Cs2PoI6 (Fm-3m) / PET-MAD-S 1.6 (machine-learned potential) / E_form -1.19 eV per atom
WTa3 (Immm) / HSE06 / volume per atom 17.5 Å3/atom
ScNb4Fe5 (P4/mmm) / PBEsol / DOS near E_F (about ±0.2 eV) 0.825 states/eV per atom / spin polarisation in the vicinity of the Fermi level 62.31 % / maximum local spin moment 1.175 μB
Li2SiWO6 (R-3), R-3 order with 0% unlike pairs / r2SCAN / relative energy vs. R3 ordering 185.8 meV per atom
FeUS3 (Cmcm) / PBEsol / E_form -1.03 eV per atom
Hg5Se4Te (P3m1), uniaxial strain ε = -0.5% along [0001] / r2SCAN / volume per atom 30.8 Å3/atom
SnCdP2 chalcopyrite, (100) biaxial strain, ε = -2% / GLLB-SC / calculated minimum direct energy gap 1.135 eV; vs measured: unstrained SnCdP2 (chalcopyrite, I-42d): band gap 1.17 eV
AgCa2 (I4/mcm) / HSE06 (remark: doubtful: it includes the strain energy of another functional's geometry) / E_form -0.20 eV per atom